First-principles data

crystal  symmetry  system  method  film thickness t between the outermost non-hydrogen atom centers [Å]  shortest distance between non-H atoms [Å]
orthorhombic SiGe (100)  Imm2  5.9 Å film, hydrogen-capped  DFT-PBEsol  3.904  2.342